Simulation summary

Task: estimate the r2SCAN+rVV10 result for CsPuGeS3 (P21/m).
Answer: spontaneous magnetization 0.32 T

Q: What does r2SCAN give for LaCoGeSi2 (I4mm)?
A: The interband contribution to ε_2 at 3 eV is 15 and the interband contribution to ε_2 at 5 eV is 11.

Q: What does r2SCAN+U shifted to the HSE06 gap give for Mg14MnFeO16 (magnesium manganese iron oxide) (Pmmm)?
A: The E_onset (direct absorption, α = 1/μm) is 4.75 eV, the computed absorption onset relative to the band gap is 1.32 eV, the E_onset (direct absorption, α = 10/μm) is 4.99 eV, the α at 589 nm (direct transitions only) is 0.00 per μm and the η_max of an ideal 0.5 μm thick solar cell (direct transitions only) is 0.0 %.

Q: What does HSE06 give for KCuFe(PO4)2 (P2_1/c)?
A: The largest magnitude of the magnetisation integrated over one Fe-centred atomic sphere is 4.07 μ_B and the largest magnitude of the magnetisation integrated over one Cu-centred atomic sphere is 0.76 μ_B.